DFT results

formula & case & functional & remark & result \\
\hline
monoclinic Ga$_2$O$_3$ & H$_{\mathrm{i}}$–v$_{\mathrm{O}}$ complex & HSE06 & shallow levels aren't counted & highest stable charge 3 e \\
low quartz (O$_2$Si) & F$_{\mathrm{O}}$–C$_{\mathrm{Si}}$ complex & HSE06 & shallow levels aren't counted & highest stable charge 1 e; lowest stable charge -1 e \\